DFT results

Q: What does PBEsol+D3 give for the (100) surface of MgGa2GeN4 (I-42m) (9.2 Å film)?
A: The electron affinity is 5.6 eV.

Q: What does LDA give for the (001) surface plane of Na3ScF6 (P21/c, monoclinic) (4.1 Å film)?
A: The electron affinity is 1.1 eV.

Task: estimate the r2SCAN result for a (110)-oriented monoclinic WZrBaN$_{4}$ surface (P2$_{1}$/m) (d$_{slab}$ = 8.0 Å) (remark: doubtful: the cells may differ in a second way, such as a distortion that only some of them made, so their differences needn't come from the stated change).
Answer: electron affinity 1.7 eV

Task: estimate the PBEsol+U result for a (100)-oriented orthorhombic Zn$_{2}$MgS$_{3}$ surface (Cmc2$_{1}$) (d$_{slab}$ = 11.6 Å).
Answer: electron affinity 3.6 eV

Task: estimate the HSE06 result for a (100)-oriented tetragonal InLaOSe$_{2}$ surface (P4/nmm) (d$_{slab}$ = 6.1 Å).
Answer: electron affinity 3.0 eV

Q: What does HSE06 give for a (010)-oriented monoclinic BiCuO$_{2}$ surface (C2/m) (d$_{slab}$ = 5.4 Å)?
A: The electron affinity is 3.0 eV.

Task: estimate the r2SCAN result for a (100)-oriented tetragonal YBa$_{2}$O$_{3}$F surface (P4/nmm) (d$_{slab}$ = 8.7 Å).
Answer: electron affinity 0.7 eV

Task: estimate the r2SCAN+rVV10 result for the (100) surface of Pb7S2Se2Te3 (P-1) (8.9 Å film).
Answer: electron affinity 4.1 eV